[r2SCAN+rVV10] WCl₅/Ni(111), clean surface, associative (non-dissociative) adsorption at 1.20 nm⁻²: deformation energy of the surface = 0.26 eV, E(adsorbate in adsorbed geometry) − E(relaxed free adsorbate) = 2.44 eV, interaction term of the adsorption energy, with adsorbate and surface in their deformed geometries = -6.79 eV, non-local van der Waals contribution to the adsorption energy = -0.92 eV, adsorption-induced change in zero-point energy = 0.01 eV, largest harmonic wavenumber of the adsorbed species = 343 1/cm
[a mean-field microkinetic model on optB88-vdW//rev-vdW-DF2 (worse than guessing on published processes)] thermal (plasma-free) ALD of Ru on Ru(101̄5), Ru(Me-amd)2(CO)₂ + H₂O chemistry, doses: 10 Pa for 2 s then 100 Pa for 10 s, with 5 s purges, Me-amd: N,N'-dimethylacetamidinate (remark: this model missed its lab check; every site acts as a step edge in the model; the precursor already loosens a ligand as it lands; the model has no sink for the precursor's carbon, so any that stays limits growth; unlimited, CVD-like growth from an endless supply of gas, with solid C favoured): net Ru GPC at 200 °C = 36 atoms/nm²
[HSE] missing N atom near the interface of a SiO₂ film on GaN(11̄00), 6.2 Å deep in GaN, measured from interface 1, 4-fold coordinated by Ga (remark: one site in one model): net spin magnetic moment in charge state +2 = 1 μ_B, smallest Ga-Ga interatomic distance across the vacant site (charge state +2) = 3.47 Å, largest atomic Hirshfeld spin population, on Ga, charge state +2 = 0.16 μ_B
[PBEsol on r2SCAN geometries] added Bi atom in a-SiN:H (H content 20 at.%), mean of per-cell minimum-energy sites (remark: not checked against measurements; the glass is a bond-switching model; the guest binds to a flaw of the glass in some cells): (3+/2+) thermodynamic transition level above the valence band edge = 0.43 eV, (2+/1+) thermodynamic transition level above the valence band edge = 0.77 eV